Calculated properties

CoTiH3 (Cmcm) was studied in r²SCAN, where its calculated Eg equals 0.00 eV. Sn3Pd13Ni4 (P4mm) was studied in r²SCAN, where its enthalpy of formation equals -0.28 eV/atom. SnHfBaTe5 (P-1) was studied in r²SCAN, where its volume per atom equals 36.8 A^3/atom. Within r²SCAN+rVV10, AlNa4NH4 (Imm2) is found to have a volume per atom of 13.4 A^3/atom.